DFT results

- Ga2NP (space group P3m1), +1.5% biaxial strain in the (0001) plane: PBE strain normal to the (0001) plane -0.642 %
- delafossite copper aluminum oxide (space group #166), +0.8% (0001) biaxial strain: PBEsol strain normal to the (0001) plane -0.264 %
- rhombohedral SnSi7C8 (space group #160), -1% (0001) biaxial strain: PBE strain normal to the (0001) plane 0.218 %
- RhCo (space group R-3m), +1.5% biaxial strain in the (0001) plane: PBE strain normal to the (0001) plane -0.814 %
- layered alpha-lithium aluminate, -0.75% (0001) biaxial strain: PBEsol strain normal to the (0001) plane 0.185 %
- rhombohedral Sn6Ge3Si (space group #160), -0.8% (0001) biaxial strain: PBE strain normal to the (0001) plane 0.459 %
- θ-tantalum nitride, +0.5% (0001) biaxial strain: PBEsol strain normal to the (0001) plane -0.185 %
- rhombohedral Nb2CN (space group #166), +1.2% (0001) biaxial strain: LDA strain normal to the (0001) plane -1.170 %
- hcp aluminum (space group #194), -2.4% (0001) biaxial strain: PBE strain normal to the (0001) plane 2.543 %
- rhombohedral cadmium chloride (space group #166), -1.5% (0001) biaxial strain: r2SCAN+D3(BJ) strain normal to the (0001) plane 1.535 %
- hexagonal MoWS2Se2 (space group #187), -3% (0001) biaxial strain: PBE+D3(BJ) strain normal to the (0001) plane 1.112 %
- hexagonal Pt4GeV (space group #187), -2.4% (0001) biaxial strain: r2SCAN strain normal to the (0001) plane 2.716 %
- 10H-silicon carbide (space group #156), +2.4% (0001) biaxial strain: PBEsol strain normal to the (0001) plane -0.488 %
- rhombohedral Ti2Ni2N3F3 (space group #146), +1% (0001) biaxial strain: PBE strain normal to the (0001) plane -0.851 %
- trigonal zirconium ditelluride (space group #164), +0.75% (0001) biaxial strain: PBE+D3(BJ) strain normal to the (0001) plane -0.343 %
- D019 yttrium trialuminide, -1.2% (0001) biaxial strain: PBEsol strain normal to the (0001) plane 0.577 %
- SiO2 (space group P6222), -0.5% biaxial strain in the (0001) plane: PBEsol strain normal to the (0001) plane 0.597 %
- 2H-barium manganite (space group #194), -1.5% (0001) biaxial strain: PBEsol strain normal to the (0001) plane 0.309 %
- hexagonal Zn6HfSrGe3 (space group #174), +1.6% (0001) biaxial strain: PBEsol strain normal to the (0001) plane -1.165 %
- LiGaSSe (space group P3m1), -1% biaxial strain in the (0001) plane: PBE+D3(BJ) strain normal to the (0001) plane 0.445 %
- trigonal Mo2SSe3 (space group #164), -1.6% (0001) biaxial strain: PBE+D3(BJ) strain normal to the (0001) plane 0.655 %
- trigonal ZnCdMgO3 (space group #156), -1% (0001) biaxial strain: PBEsol strain normal to the (0001) plane 0.760 %
- rhombohedral Al2NP (space group #160), -1% (0001) biaxial strain: PBE+D3(BJ) strain normal to the (0001) plane 0.537 %
- trigonal Mo2W2S5Se3 (space group #156), +3.6% (0001) biaxial strain: r2SCAN+D3(BJ) strain normal to the (0001) plane -1.473 %
- trigonal ZnCdO2 (space group #156), +0.75% (0001) biaxial strain: PBEsol strain normal to the (0001) plane -0.763 %
- berlinite (AlPO4) (space group P3121), -1.6% biaxial strain in the (0001) plane: PBEsol strain normal to the (0001) plane 0.375 %
- rhombohedral Sb10Te3 (space group #166), +1.5% (0001) biaxial strain: PBEsol strain normal to the (0001) plane -1.596 %
- hexagonal MoVLa2N4 (space group #187), +1% (0001) biaxial strain: PBEsol strain normal to the (0001) plane -0.763 %
- CdMg4S4Te (space group R3m), +1% biaxial strain in the (0001) plane: PBE strain normal to the (0001) plane -0.793 %
- hexagonal tungsten disulfide (space group #194), -3% (0001) biaxial strain: PBE+D3(BJ) strain normal to the (0001) plane 1.027 %
- ZrTaCN (space group P3m1), -1.5% biaxial strain in the (0001) plane: PBE strain normal to the (0001) plane 0.807 %
- LiNbS2 (space group P-6m2), -1.5% biaxial strain in the (0001) plane: PBEsol strain normal to the (0001) plane 0.938 %